Formula, Symmetry, Method, Remark, Shortest bond length from Ag to its first coordination sphere [Å], Maximum first-shell bond length around silver [Å]
Ag2CuAu9, "C2/m, No. 12", r2SCAN, -, 2.882, 2.912
AgCu4NiSn2, "Pm, No. 6", r2SCAN, -, 2.626, 2.898
AgCu2S2O10, C2/m, r2SCAN, doubtful: a label or description may not fit the structure that was computed, 2.206, 2.206